Simulation summary

[r²SCAN] L12 ScAl3 (Pm-3m), substitutional tungsten impurity at the scandium site (WSc) (remark: not checked against measurements): principal value of the isotropic elastic dipole tensor, P (positive = expansive) = -6.6 eV
[r2SCAN on r2SCAN+rVV10 geometries] AlN(10-10) fully covered with Al-NH2 and N-H groups (one NH2 per top Al, one H per top N), Al atom (in C3H9AlNO; bonded to O and N, and to 2 N of the surface) of the adsorbed product of the step N-AlMe(OiPr)* + NH3 → N-Al(NH2)(OiPr)* + CH4 (earlier: AlMe2(OiPr) monomer binds at N-H and loses Me as CH4), surface coverage 1.08 nm⁻² (remark: the product may have lower forms): atoms-in-molecules (AIM) charge on Al in the ground state = 2.43 e, Q_Bader of Al (final state, incl. core-hole charge) = 2.80 e, Bader electrons gained by the adsorbate upon core-hole creation (overestimates the charge transfer) = 0.38
[r2SCAN+rVV10 + SOC] P substituting for Se in free-standing monolayer 2H-MoSe2 (remark: such values missed their lab check): transition level ε(0/+) measured from the VBM = -0.50 eV, transition level ε(0/+) measured down from the CBM = 1.96 eV, absolute (+1/0) transition level (vacuum level = 0) = -5.98 eV, transition level ε(-/0) measured from the VBM = 0.47 eV, transition level ε(-/0) measured down from the CBM = 0.99 eV, absolute (0/-1) transition level (vacuum level = 0) = -5.01 eV
[HSE06 on r2SCAN geometries] amorphous oxide with a metal composition of In:Ga:Zn = 1:1:2, Zn atom (neighbours O at 1.87, 1.89 and 1.94 Å; nearest metal Ga at 2.94 Å; 2.23 Å from the defect) at interstitial H (charge +1; as a hydroxyl; nearest metals Zn at 2.2 Å, Zn at 2.5 Å, In at 2.6 Å, In at 2.8 Å and In at 2.8 Å) (remark: such values missed their lab check; a learned potential made the glass): ⁶⁷Zn NMR quadrupolar coupling parameter C_Q = 50.6 MHz, EFG tensor asymmetry = 0.38
[PBEsol + Landauer transport] contact between (111)-oriented fcc Cu and (110)-oriented CsCl-type IrAl, layers listed bottom to top, 12:5 commensurate supercell, up to 1.7% strain, close-packed directions misaligned by 5° between successive crystals (remark: the same calculation in r2SCAN missed its lab check on sharp joins of pure metals; an idealized interface): areal resistance = 4.75 fΩ m², ⟨R⟩ for electrons impinging from the bottom Cu lead = 86.8 %, mean backscattering probability for electrons from the upper IrAl = 53.9 %, areal Landauer conductance = 0.1481 ×10¹⁵ S/m²
[RPBE on r2SCAN geometries] Ti (P63/mmc), interstitial Co (remark: not checked against measurements): solution energy of Co relative to bulk Co = 1.08 eV
[ωB97M-V//ωB97X-D3(BJ)] gaseous ZrF2(NH2), name: amidodifluorozirconium: proportion of Zr 5s character in the extra electron's orbital in the optimised anion structure = 50 %, proportion of Zr 4d character in the extra electron's orbital in the optimised anion structure = 44 %, weight of the relaxed anion's excess-electron orbital outside the span of the occupied free-atom shells = 6 %, root-mean-square orbital radius r_rms of the excess electron (relaxed anion) = 2.3 Å
[CCSD(T)//ωB97X-D3(BJ)] the gas-phase dissociation AlH(SiMe3) → Al(SiMe3) + H (remark: not checked against measurements): bond cleavage energy at 0 K = 2.28 eV
[rev-vdW-DF2 on r2SCAN+rVV10 geometries] Al2O3 glass, reaction Al-O + HF → Al-F + H-O of one molecule with one Al-O bond, breaking one 1.85 Å bond, chosen for its low saddle-point energy, between an attacked Al with 5 O ligands and a leaving O linking 3 Al at 92° and 145° to the bond (remark: not checked against measurements; a learned potential made the glass; the search is unsure in glasses with a metal): relative energy ΔE of the reactant complex (free gas + empty glass = 0) = -0.37 eV
[transition-state theory on rev-vdW-DF2//r2SCAN+rVV10] a-SiO2 (4.1 OH/nm²), reaction O-H* + HfCp(NMe2)3 → O-Hf(C5H5)(NMe2)2* + HNMe2 (HfCp(NMe2)3 = (cyclopentadienyl)tris(dimethylamido)hafnium) at a full inhibitor layer of pivalic acid (bound by tBuCOOH + OH* → C5H9O2* + H2O; 2.8 per nm²), A = 1.45 nm², P = 10 Pa (remark: not checked against measurements; a spectator ligand has slipped on or left its metal; one patch of a glass that a learned potential made; the slab has a lower form; with estimated vibrations): Arrhenius activation energy referenced to the adsorbed state at 250 °C = 1.62 eV, log10(k/s⁻¹) from the adsorbed state at 250 °C = -6.5, log10(k_−1/s⁻¹) for the reverse step at 250 °C = 10.3, log10 of the probability of reaction per gas-surface collision at 250 °C = -18.7
[r2SCAN+rVV10] 4H-SiC(0001), with one OH on each top Si atom, etch step (*C)3Si(OH) + HCl(g) → (*C)3SiCl + H2O(g) (HCl replacing OH), 0.98 nm² cell (remark: on the hexagonally stacked one of this polytype's two terraces; the saddle may be that of another motion): dipole change Δμ per cell along the outward surface normal (TS minus starting surface) = -0.93 e Å
[PBE0-D3(BJ)/SMD//B3LYP-D4] wet-etch step in which aqueous F⁻ breaks the Si-Ge bond of the SiGe cluster model SiH(GeH3)F-GeH3, 3 added explicit waters, c(etchant) = 1 mol/L, along the associative path (remark: this method missed its lab check; no saddle was found, so a constrained structure stands in for it): ΔG‡ for Si-O bond formation via TS3 measured from the separated reactants at 25 °C = 51.3 kJ mol⁻¹
[ωB97M-V//r2SCAN+rVV10] a-TiO2 (4.1 OH/nm²), reaction O-H* + HfCl4 → O-HfCl3* + HCl at a full inhibitor layer of butanethiol (bound by BuSH + OH* → C4H9S* + H2O; 2.7 per nm²), A = 1.46 nm² per cell (remark: not checked against measurements; one patch of a glass that a learned potential made): ΔEr for forming the adsorbed products from the non-interacting reactants = -1.16 eV, reaction energy including product desorption, relative to the separated reactants = -0.59 eV
[r2SCAN + SOC + Boltzmann transport with a constant mean free path] KHg2 (Imma), r2SCAN structure, axes a < b < c (remark: the same calculation in r2SCAN missed its lab check): apparent charge-carrier density from the modulus of the mean Hall constant at 295 K = 2.28 ×10²² cm⁻³, Hall mobility μH at 295 K per nanometer of mean free path = 1.42 cm²/(V s)
[scalar-relativistic r2SCAN] an isolated pair of neutral Ge and Rb atoms, lowest electronic state found, positive if the Rb end is positive: dipole moment at a separation of 2.2 Å = 4.66 D, dipole moment at a separation of 2.4 Å = 6.42 D, dipole moment at a separation of 2.6 Å = 7.62 D
[rev-vdW-DF2] surface-bound Ti(CH3CH(CH3)O) on the nitrogen/titanium-terminated (100) facet of TiN: d(Ti_ads–N_surf), shortest = 1.87 Å, shortest Ti(adsorbate)–Ti(surface) bond length = 2.79 Å, d(O_ads–Ti_surf), shortest = 2.19 Å, d(C–C) in the adsorbate = 1.52 Å, intra-adsorbate Ti–O bond length = 1.91 Å, intra-adsorbate C–O bond length = 1.43 Å